First-principles data

| Compound | Case | Method | Remark | Apparent activation barrier, referenced to the gas-phase reactant [eV] |
|---|---|---|---|---|
| NH3* → NH2* + H* on Ru(0001) already carrying 5.9 × 10¹⁴ NH/cm² | periodic surface cell of 1.02 square nanometres | optB88-vdW//rev-vdW-DF2 | the same calculation in rev-vdW-DF2 missed its lab check on clean surfaces' barriers; any barrier to entering the layer is left out | 0.28 |
| the reaction H2O* → OH* + H* on Mo(110) precovered with 10.7 F per nm² | 1.12 nm² cell | optB88-vdW//rev-vdW-DF2 | the same calculation in rev-vdW-DF2 missed its lab check on clean surfaces' barriers; the layer has a lower arrangement that the search missed; the barrier may be too high, as the path starts above the reactants' lowest state; any barrier to entering the layer is left out | -0.02 |
| the reaction BHF2* → BHF* + F* on Rh(111) | - | optB88-vdW//rev-vdW-DF2 | the same calculation in rev-vdW-DF2 missed its lab check; only an estimate, as no saddle converged; a reactant or product has no intact minimum | 0.16 |